First-principles data

At the transition-state theory on r2SCAN+rVV10 level, H2 adsorbed on a full inhibitor layer of ethanol (bound by EtOH → C2H5O* + ½ H2; 5.7 per nm²) on clean (0001) facet of Ru (1.57 nm² cell) (remark: this method missed its lab check on layers' densities and losses; includes a rearrangement of the surface; the adsorbed molecule has a nearly broken bond) shows a Arrhenius activation energy of molecular desorption (250 °C) of 0.21 eV, a log10 of the prefactor of molecular desorption in s⁻¹ (250 °C) of 14.9, a log10 of the rate constant of molecular desorption in s⁻¹ (150 °C) of 12.4 and a log10 of the rate constant of molecular desorption in s⁻¹ (250 °C) of 12.9.
At the transition-state theory on rev-vdW-DF2//r2SCAN+rVV10 level, HfI4 adsorbed on a full inhibitor layer of acetic acid (bound by AcOH + OH* → C2H3O2* + H2O; 3.4 per nm²) on amorphous SiO2 with 4.1 OH per nm² (1.45 nm² cell) (remark: not checked against measurements; one patch of a glass that a learned potential made; the slab has a lower form; with estimated vibrations) shows a Arrhenius activation energy of molecular desorption (250 °C) of 1.16 eV, a log10 of the rate constant of molecular desorption in s⁻¹ (150 °C) of 3.8, a log10 of the rate constant of molecular desorption in s⁻¹ (250 °C) of 6.5 and a log10 of the rate constant of molecular desorption in s⁻¹ (350 °C) of 8.3.
According to transition-state theory on rev-vdW-DF2//r2SCAN+rVV10, HfI4 adsorbed on a full inhibitor layer of pyridine (bound by pyridine → C5H4N* + ½ H2; 4.7 per nm²), less one molecule per cell, on bare W(110) (1.48 nm² cell) (remark: not checked against measurements; it binds more strongly between the inhibitors; with estimated vibrations) has a Arrhenius activation energy of molecular desorption (250 °C) of 0.81 eV, a log10 of the rate constant of molecular desorption in s⁻¹ (150 °C) of 8.2, a log10 of the rate constant of molecular desorption in s⁻¹ (250 °C) of 10.1 and a log10 of the rate constant of molecular desorption in s⁻¹ (350 °C) of 11.4.
At the transition-state theory on HSE06-D3(BJ)//r2SCAN+rVV10 level, tricarbonyl(cycloheptatriene)molybdenum adsorbed on a full inhibitor layer of (dimethylamino)trimethylsilane (bound by SiMe3(NMe2) + H* → SiC3H9* + C2H7N; 2.7 per nm²), less one molecule per cell, on a-Al2O3 slab with 7.2 surface OH per nm² (1.11 nm² cell) (remark: not checked against measurements; one patch of a glass that a learned potential made; the slab has a lower form; with estimated vibrations) shows a Arrhenius activation energy of molecular desorption (250 °C) of 0.99 eV, a log10 of the rate constant of molecular desorption in s⁻¹ (150 °C) of 8.1, a log10 of the rate constant of molecular desorption in s⁻¹ (250 °C) of 10.4 and a log10 of the rate constant of molecular desorption in s⁻¹ (350 °C) of 11.9.
At the transition-state theory on ωB97M-V//r2SCAN+rVV10 level, H2 adsorbed on amorphous Si3N4 with 4.3 NH2 and 4.3 NH per nm², carrying the product of Ru(chd)(CO)3 → Ru(chd)(CO)2* + CO (1.16 nm² cell) (remark: not checked against measurements; one patch of a glass that a learned potential made; the slab has a lower form) shows a Arrhenius activation energy of molecular desorption (250 °C) of 0.14 eV, a log10 of the rate constant of molecular desorption in s⁻¹ (150 °C) of 11.5, a log10 of the rate constant of molecular desorption in s⁻¹ (250 °C) of 11.8, a log10 of the rate constant of molecular desorption in s⁻¹ (350 °C) of 12.0 and a log10 of the rate constant of molecular desorption in s⁻¹ (450 °C) of 12.1.
At the transition-state theory on ωB97M-V//r2SCAN+rVV10 level, HfCl4 adsorbed on a full inhibitor layer of hexanethiol (bound by HexSH + OH* → C6H13S* + H2O; 4.2 per nm²) on amorphous HfO2 with 6.7 OH per nm² (1.19 nm² cell) (remark: not checked against measurements; one patch of a glass that a learned potential made; the adsorbed precursor has a lower state, perhaps behind a barrier; with estimated vibrations) shows a Arrhenius activation energy of molecular desorption (250 °C) of 0.98 eV, a log10 of the rate constant of molecular desorption in s⁻¹ (150 °C) of 6.5, a log10 of the rate constant of molecular desorption in s⁻¹ (250 °C) of 8.7 and a log10 of the rate constant of molecular desorption in s⁻¹ (350 °C) of 10.2.
At the transition-state theory on optB88-vdW//r2SCAN+rVV10 level, tricarbonyl(cycloheptatriene)molybdenum adsorbed on a full inhibitor layer of 3-hexyne (bound by hexyne → C6H9* + ½ H2; 3.3 per nm²) on clean (110) facet of Mo (1.54 nm² cell) (remark: not checked against measurements; with estimated vibrations) shows a Arrhenius activation energy of molecular desorption (250 °C) of 0.70 eV, a log10 of the rate constant of molecular desorption in s⁻¹ (150 °C) of 9.6, a log10 of the rate constant of molecular desorption in s⁻¹ (250 °C) of 11.2 and a log10 of the rate constant of molecular desorption in s⁻¹ (350 °C) of 12.3.
At the transition-state theory on r2SCAN+rVV10 level, (3-aminopropyl)triethoxysilane adsorbed on bare TiN(100) (1.16 nm² cell) (remark: not checked against measurements; crowded by its periodic images) shows a Arrhenius activation energy of molecular desorption (250 °C) of 2.92 eV, a log10 of the prefactor of molecular desorption in s⁻¹ (250 °C) of 22.8, a log10 of the rate constant of molecular desorption in s⁻¹ (150 °C) of -12.0, a log10 of the rate constant of molecular desorption in s⁻¹ (250 °C) of -5.3, a log10 of the rate constant of molecular desorption in s⁻¹ (350 °C) of -0.8 and a log10 of the rate constant of molecular desorption in s⁻¹ (450 °C) of 2.4.